Compound; Symmetry; System; Functional; Least direct gap by G0W0 from r2SCAN [eV]; Excess of the least direct gap over the band gap by G0W0 from r2SCAN [eV]
CdSb2Br2; R-3m; start: r²SCAN; G0W0 from r2SCAN; 1.42; 0.00